Calculated properties

[r2SCAN molecular dynamics] bare Si0.5Ge0.5(100), with buckled dimers (p(2×2)), one impact of a neutral 35 eV Ar atom, incident along the normal, aimed at a point 0.1 Å from the middle of the widest gap between the top atoms, on a line that passes 0.51 Å from Ge 2.9 Å below the top and 1.52 Å from Ge 4.3 Å below the top, slab at 0 K, depths below the host's highest atom, negative above it (remark: one trajectory, not a mean): depth of the projectile (at 1 fs) = -2.12 Å, depth of the projectile (at 6 fs) = -1.47 Å, depth of the projectile (at 11 fs) = -0.82 Å, depth of the projectile (at 16 fs) = -0.17 Å, depth of the projectile (at 21.2 fs) = 0.48 Å, depth of the projectile (at 26.8 fs) = 1.12 Å